Simulation summary

Compound, Space group, Case, Theory, Result
Ga4Al3P3Sb4, #160, (0001) plane strained biaxially by +0.8%, GGA-PBEsol, calculated bandgap energy 0.00 eV
Fe3Mo, #223, at the lattice parameters of CrFe3, WC, net magnetic moment μ 1.36 Bohr magnetons per atom
ZrPt3, #221, at the lattice parameters of LaPt3, HSE06, electronic density of states near the Fermi level (within about 0.2 eV) 0.128 states/eV per atom
VS2, #205, FM configuration, PBEsol+U+SOC, maximum atom-resolved spin moment 2.539 Bohr magnetons; highest atom-resolved orbital moment m_L in absolute value 0.031 Bohr magnetons